1. GeSe with an amorphous structure, reaction Ge-Se + H2 → Ge-H + H-Se of one molecule with one Ge-Se bond, at one 2.48 Å bond picked for a low transition state, with the attacked Ge bonded to 2 Se and 2 Ge, and the leaving Se to 2 Ge at an angle of 86° to the bond: transition-state theory on r²SCAN+rVV10 (remark: not checked against measurements; a learned potential made the glass; no tunnelling or back reaction) log₁₀ A (pre-exponential factor A in s⁻¹, with zero-point correction, 25 °C) 12.4, log10 of the rate constant in s⁻¹ from the pre-reaction complex at 400 °C 5.3, log10 of the number of reactions per bond per second at 400 °C when equilibrated with the gas at 1 bar -0.4, log₁₀ A (pre-exponential factor A in s⁻¹, with zero-point correction, 400 °C) 12.1, log10 of the rate constant in s⁻¹ from the pre-reaction complex at 900 °C 8.1, log10 of the number of reactions per bond per second at 900 °C when equilibrated with the gas at 1 bar 2.8
2. hydrogenated amorphous silicon carbide (SiC:H) with 42% H (modelled as Si40C44H60), reaction Si-CH3 + HBr → Si-Br + CH4 of one molecule with one Si-CH3 bond, at one 1.87 Å bond picked for a low transition state, with the attacked Si bonded to 1 H and 3 C, and the leaving C to 3 H and 1 Si at angles of 107°, 112° and 114° to the bond: transition-state theory on r²SCAN+rVV10 (remark: not checked against measurements; the glass is a bond-switching model; a higher saddle may lie on the way; no tunnelling or back reaction) log₁₀ A (pre-exponential factor A in s⁻¹, with zero-point correction, 900 °C) 13.0
3. borophosphosilicate glass with three B and two P to 14 Si (modelled as Si28B6P4O75), reaction B-O + HBr → B-Br + H-O of one molecule with one B-O bond, at one 1.37 Å bond picked for a low transition state, with the attacked B bonded to 3 O, and the leaving O to 1 B and 1 Si at an angle of 118° to the bond: transition-state theory on r²SCAN+rVV10 (remark: not checked against measurements; the glass is a bond-switching model; the attacked bond doesn't fully break; no tunnelling or back reaction) log₁₀ A (pre-exponential factor A in s⁻¹, with zero-point correction, 25 °C) 11.6, log10 of the rate constant in s⁻¹ from the pre-reaction complex at 400 °C 3.7, log10 of the number of reactions per bond per second at 400 °C when equilibrated with the gas at 1 bar 0.0, log₁₀ A (pre-exponential factor A in s⁻¹, with zero-point correction, 400 °C) 11.6, log10 of the rate constant in s⁻¹ from the pre-reaction complex at 900 °C 7.1, log10 of the number of reactions per bond per second at 900 °C when equilibrated with the gas at 1 bar 2.3
4. borosilicate glass with four B to 15 Si (modelled as Si30B8O72), reaction Si-O + H2 → Si-H + H-O of one molecule with one Si-O bond, at one 1.63 Å bond picked as typical, with the attacked Si bonded to 4 O, and the leaving O to 2 Si at an angle of 126° to the bond: transition-state theory on r²SCAN+rVV10 (remark: not checked against measurements; the glass is a bond-switching model; no tunnelling or back reaction) log₁₀ A (pre-exponential factor A in s⁻¹, with zero-point correction, 900 °C) 10.3